DFT results

At the GGA-PBEsol level, ZnNiHf2N (100) (#129) (11.9 Å thick film) shows a work function Φ of 3.9 eV.
According to r2SCAN+rVV10, Te-site As (As_Te) (site 8 of 8) in MoTiW2Te8 (#156) (1/24 substitution) has a cell parameter a of 3.583 Å, a c-axis lattice parameter of 27.95 Å, an average distance from the impurity site to the 3 nearest atoms of 2.526 Å and a change in average atomic volume of -1.180 %.
At the r²SCAN level, BiAuTe (#198) shows a mean atomic volume of 28 A^3/atom.
At the GGA-PBEsol level, Cd-site Cu (Cu_Cd) in CdCs3H5 (#140) (1/4 substitution) (remark: doubtful: the moment doesn't fit the electron count, so bands are partly filled on this k-mesh) shows a net μ_spin per cell of 0.889 Bohr magnetons and a largest local magnetic moment (spin contribution) of 0.280 Bohr magnetons.
At the HSE level, Zn-site Al (Al_Zn) (site 5 of 6) in Zn6STe5 (#6) (1/12 substitution) (remark: doubtful: it includes the strain energy of another functional's geometry) shows a substitution energy of 1.4 eV.
According to r2SCAN+rVV10, CuRh5Fe4 (#123) has a net magnetization of 1.8 Bohr magnetons per atom.
According to GGA-PBEsol, CuRu5W2 (#38) has a near-Fermi-level density of states (DOS, window half-width ≈ 0.4 eV) of 0.759 states/eV per atom.
According to HSE, Pu2TaRh9 (P-3m1) (remark: doubtful: a missing or small moment may come from starting with too little spin, or none) has a near-Fermi-level density of states (DOS, window half-width ≈ 0.4 eV) of 1.130 states/eV per atom.